Computed values

H3PO4-assisted hydrolysis of the Si-O bond of Si(CF3)(OH)2-OSiH3 in water (cluster model of a low-k film or silane monolayer), 1 M etchant, 3 more waters treated explicitly, associative channel; PBE0-D3(BJ)/SMD//B3LYP-D4 (remark: this method missed its lab check); ΔG(separated reactants → reactant complex) at 25 °C: 7.5 kJ mol⁻¹; free energy of the Si–O bond-forming transition state TS1 relative to the isolated reactants at 25 °C: 42.7 kJ mol⁻¹; G(first intermediate, adduct) − G(separated reactants) at 25 °C: 41.7 kJ mol⁻¹; Gibbs free energy of TS2 (2 H transfers) relative to the separated reactants at 25 °C: 53.4 kJ mol⁻¹; G_rel of intermediate 2 (adduct, 25 °C, reference: reactants at infinite separation): 43.9 kJ mol⁻¹; free energy of the H-transfer transition state TS3 relative to the isolated reactants at 25 °C: 51.1 kJ mol⁻¹
Y–O bond cleavage in YCl2(H2O)-OY(OH)2(H2O) (a cluster model of Y2O3) by OH⁻ in aqueous solution, 1 M etchant, +3 explicit H2O, hydrolytic cleavage; PBE0-D3(BJ)/SMD//B3LYP-D4 (remark: this method missed its lab check; includes the metal's uptake of water; the metal may hold too few waters; forms with a further bridge, which can be much lower, were left out); ΔG(separated reactants → reactant complex) at 25 °C: -97.1 kJ mol⁻¹; relative Gibbs free energy of the Y–O cleavage TS at 25 °C (separated reactants = 0): -46.1 kJ mol⁻¹; product-complex free energy at 25 °C, referenced to the free reactants: -71.4 kJ mol⁻¹
the aqueous cleavage of the Si-N bond of Si(CH3)3-NHSiH3 (a cluster model of SiCN) by two HF, 3 further explicit waters, etchant at 1 mol/L, its parts already together, associative path; r2SCAN-D4/SMD//B3LYP-D4 (remark: this method missed its lab check); ΔG(separated reactants → reactant complex) at 25 °C: 12.5 kJ mol⁻¹; Gibbs free energy of the first transition state (Si-F bond formation and H transfer) relative to the separated reactants at 25 °C: 37.0 kJ mol⁻¹; relative Gibbs energy of the intermediate adduct (25 °C, separated reactants taken as zero): 18.5 kJ mol⁻¹; product-complex free energy at 25 °C, referenced to the free reactants: -36.7 kJ mol⁻¹
H2O2-mediated oxidation of the SiGe model compound SiH(GeH3)(OH)–H at the Si–H bond in water, extra explicit H2O: 3, etchant: 1 mol/L, reaction type: multistep oxidation; ωB97M-V/C-PCM//B3LYP-D4 (remark: this method missed its lab check); ΔG(separated reactants → reactant complex) at 25 °C: 27.5 kJ mol⁻¹; relative Gibbs energy of the intermediate adduct (25 °C, separated reactants taken as zero): 90.0 kJ mol⁻¹; ΔG‡ of TS2 for H transfer with O–H formation, Si–H cleavage and O–O cleavage at 25 °C, measured from the separated reactants: 133.7 kJ mol⁻¹; product-complex free energy at 25 °C, referenced to the free reactants: -426.3 kJ mol⁻¹
Si(NHSiH3)(NH2)2-NH2 + NH4⁺/HF2⁻ reaction in water (Si–N cleavage, silicon nitride cluster model), 1 M pre-complexed etchant, +3 explicit H2O, associative route; PBE0-D3(BJ)/SMD//B3LYP-D4 (remark: this method missed its lab check); ΔG(separated reactants → reactant complex) at 25 °C: -1.4 kJ mol⁻¹; free energy of the Si–F bond-forming transition state TS1 relative to the isolated reactants at 25 °C: 23.6 kJ mol⁻¹; relative Gibbs energy of the intermediate adduct (25 °C, separated reactants taken as zero): -36.8 kJ mol⁻¹; G_rel(TS2) at 25 °C (Si–N bond rupture, isolated reactants = 0): -6.3 kJ mol⁻¹; product-complex free energy at 25 °C, referenced to the free reactants: -58.1 kJ mol⁻¹
Si–O bond cleavage in Si(OSiH3)3-OSiH3 (a cluster model of SiO2) by H2F3⁻ in aqueous solution, 1 M etchant, 3 more waters treated explicitly, associative channel; LC-ωPBE-D3(BJ)/SMD//B3LYP-D4 (remark: this method missed its lab check); ΔG(separated reactants → reactant complex) at 25 °C: 41.7 kJ mol⁻¹; free energy of the Si–F bond-forming transition state TS1 relative to the isolated reactants at 25 °C: 62.0 kJ mol⁻¹; G(first intermediate, adduct) − G(separated reactants) at 25 °C: 44.7 kJ mol⁻¹; Gibbs free energy change from the isolated reactants to the second transition state (hydrogen transfer) at 25 °C: 56.7 kJ mol⁻¹; G_rel of intermediate 2 (adduct, 25 °C, reference: reactants at infinite separation): 53.0 kJ mol⁻¹; G(TS3, Si-O breaking) − ΣG(isolated reactants) at 25 °C: 60.2 kJ mol⁻¹
Si–Ge bond cleavage in Si(GeH3)(OH)2-GeH3 (a cluster model of SiGe) by OH⁻ in aqueous solution, 1 additional explicit water molecule(s), etchant 1 mol/L, associative pathway; LC-ωPBE-D3(BJ)/SMD//B3LYP-D4 (remark: this method missed its lab check; with so few waters the separated reactants lie too high, so the etchant seems too reactive); ΔG(separated reactants → reactant complex) at 25 °C: -22.7 kJ mol⁻¹; first transition-state Gibbs energy referenced to infinitely separated reactants (silicon–oxygen bond formation and 2 hydrogen transfers, 25 °C): 29.2 kJ mol⁻¹; G(first intermediate, adduct) − G(separated reactants) at 25 °C: -16.8 kJ mol⁻¹; G_rel(TS2) at 25 °C (Si–Ge bond rupture, isolated reactants = 0): -10.8 kJ mol⁻¹; relative Gibbs energy ΔG of INT2 (bond cleaved, incoming group bound to the central atom, 25 °C, separated reactants as zero): -50.3 kJ mol⁻¹; free energy of the H-transfer transition state TS3 relative to the isolated reactants at 25 °C: -37.9 kJ mol⁻¹
scission by aqueous HF2⁻ of the Hf–N bond in a HfF3-NH2 cluster modeling the oxidized surface of hafnium nitride, plus 3 explicit H2O, etchant conc. 1 M, route beginning with attachment of the incoming group to the metal; LC-ωPBE-D3(BJ)/SMD//B3LYP-D4 (remark: this method missed its lab check; includes the metal's uptake of water; the metal may hold too few waters); ΔG(separated reactants → reactant complex) at 25 °C: -151.6 kJ mol⁻¹; Gibbs free energy of the first transition state (Hf-F bond formation and H transfer) relative to the separated reactants at 25 °C: -119.9 kJ mol⁻¹; relative free energy ΔG of IM1 at 25 °C (bond still intact, new ligand other than water at the metal centre, separated reactants taken as zero): -188.4 kJ mol⁻¹; Gibbs free energy of TS2 (Hf–F bond formation) relative to the separated reactants at 25 °C: -159.4 kJ mol⁻¹; G_rel of intermediate 2 after coordination of a new non-water ligand to the metal and before bond cleavage (25 °C, reference: separated reactants): -221.7 kJ mol⁻¹; G(TS3, Hf-N breaking) − ΣG(isolated reactants) at 25 °C: -171.3 kJ mol⁻¹